Calculated properties

[r2SCAN+rVV10] MFM-300(V) (C16H8O10V2): distance to the next valence band of its spin = 0.00 eV
[r²SCAN] CdZr4(PO4)6 (R-3): field gradient Vzz (Cd) = -7.96 ×10²¹ V/m², field gradient's asymmetry (Cd) = 0.00, field gradient Vzz (P) = -1.44 ×10²¹ V/m², field gradient's asymmetry (P) = 0.67
[HSE06] K4MnCl6 (Im-3m): theoretical band gap = 4.90 eV
[r²SCAN] YTi2 (Cmcm): formation energy = 0.14 eV per atom
[r²SCAN] Hf4GaC3 (P63/mmc): mean interband ε2 from 800 to 2500 nm = 23
[r2SCAN+U] BaPu(PO4)2 (C2/m): sizes of spin moments (with spin-orbit coupling, Pu) = 3.38 μB, net spin moment (with spin-orbit coupling) = 3.85 μB per formula unit
[r²SCAN] Pd5Pt5Cu2 (C2/m): volume = 14.6 Å³ per atom
[r²SCAN] CuMn3Cr8Se16 (R3m): nearest neighbours (Cu–Se) = 2.42 Å, nearest neighbours (Mn–Se) = 2.47 Å, nearest neighbours (Cr–Se) = 2.53 Å